First-principles data

According to r²SCAN, monoclinic Li$_{2}$Bi(CO$_{3}$)(PO$_{4}$) [P2$_{1}$] has a computed E$_{gap}$ of 4.4 eV. At the r²SCAN level, rhombohedral Ba$_{6}$Sr$_{8}$Ca [R$\bar{3}$] shows a computed E$_{gap}$ of 0.1 eV.